First-principles data

cubic Ga4Sb3P in P-43m, cubic, -3% strain applied along the [111] axis; LAK; energy relative to the unstrained cell 8.642 meV/atom; uniaxial stress, positive in tension -3.376 GPa
cubic MgY3N in Pm-3m, cubic, +1.5% (001) biaxial strain; optB86b-vdW; energy relative to the unstrained cell 4.150 meV/atom; mean in-plane stress, positive in tension 1.881 GPa
LiHSe in Cc, +1.6% uniaxial strain along [001], other dimensions held; PET-OMat-S (machine-learned potential) (remark: doubtful: a control may not isolate what it is meant to, or may not be quite as described); energy relative to the unstrained cell 0.509 meV/atom; uniaxial stress, positive in tension 0.498 GPa
wurtzite BP in P63mc, hexagonal, +1.5% (11-20) biaxial strain; DFT (LDA); energy relative to the unstrained cell 7.154 meV/atom; mean in-plane stress, positive in tension 6.679 GPa